Formula  Space group  System  Theory  Surface energy σ [J/m²]
monoclinic FLuO$_{3}$Se  P2$_{1}$/m  (100) slab, 8.5 Å film  r2SCAN  0.52
monoclinic InN$_{3}$Sc$_{2}$  C2/c  (010) slab, 9.6 Å film  CHGNet 0.3.0 (machine-learned potential)  0.95